{"compound": "GaIn2Sb3(010) slab", "space_group": "Imm2", "system": "13.8-Å-thick slab", "method": "GGA-PBE", "surface energy [J/m2]": 0.38}
{"compound": "CsCl-type RhY(110) slab", "system": "12.0-Å-thick slab", "method": "GGA-PBE", "remark": "doubtful: it includes the strain energy of another functional's geometry", "surface energy [J/m2]": 1.23}
{"compound": "GeSiO4", "space_group": "P21/c", "system": "(001) surface, 9.4 Å film", "method": "SCAN", "remark": "doubtful: it includes the strain energy of another functional's geometry", "surface energy [J/m2]": 1.85}
{"compound": "Li(110) slab", "space_group": "Fm-3m", "system": "9.2-Å-thick slab", "method": "MEAM (force field)", "surface energy [J/m2]": 0.43}
{"compound": "PdPtTe4(010) slab", "space_group": "P21/c", "system": "13.5-Å-thick slab", "method": "LDA", "remark": "doubtful: it includes the strain energy of another functional's geometry", "surface energy [J/m2]": 0.61}
{"compound": "β-P2W(010) slab", "system": "5.6-Å-thick slab", "method": "GGA-PBEsol", "remark": "doubtful: it includes the strain energy of another functional's geometry", "surface energy [J/m2]": 1.65}
{"compound": "NiSi2Zr(100) slab", "space_group": "Pmn21", "system": "3.8-Å-thick slab", "method": "PET-OMat-S (machine-learned potential)", "surface energy [J/m2]": 1.44}
{"compound": "Ag2LaNaZn2(010) slab", "space_group": "Cm", "system": "4.7-Å-thick slab", "method": "GGA-PBE", "remark": "doubtful: it includes the strain energy of another functional's geometry", "surface energy [J/m2]": 0.93}
{"compound": "C2SiTi(11-20) slab", "space_group": "R3m", "system": "9.6-Å-thick slab", "method": "WC", "remark": "doubtful: it includes the strain energy of another functional's geometry", "surface energy [J/m2]": 2.06}
{"compound": "CoNiSi4(100) slab", "space_group": "C2/m", "system": "18.5-Å-thick slab", "method": "GGA-PBEsol", "surface energy [J/m2]": 1.50}
{"compound": "PtPdSi2", "space_group": "Pmc21", "system": "(010) surface, 18.2 Å film", "method": "PET-OMat-S (machine-learned potential)", "surface energy [J/m2]": 1.76}
{"compound": "AsMn(100) slab", "space_group": "Pnma", "system": "8.1-Å-thick slab", "method": "GGA-PBE", "remark": "doubtful: it includes the strain energy of another functional's geometry", "surface energy [J/m2]": 1.54}
{"compound": "ZrSb", "space_group": "P213", "system": "(001) surface, 8.4 Å film", "method": "BLYP", "remark": "doubtful: it includes the strain energy of another functional's geometry", "surface energy [J/m2]": 0.56}
{"compound": "NaBaP", "space_group": "P-62m", "system": "(10-10) surface, 20.4 Å film", "method": "PW91", "surface energy [J/m2]": 0.66}
{"compound": "RuO2", "space_group": "P42/mnm", "system": "(100) surface, 11.2 Å film", "method": "MACE-MPA-0 (machine-learned potential)", "surface energy [J/m2]": 1.31}
{"compound": "Fe2Ni", "space_group": "P-3m1", "system": "(0001) surface, 4.8 Å film", "method": "MACE-MPA-0 (machine-learned potential)", "surface energy [J/m2]": 2.30}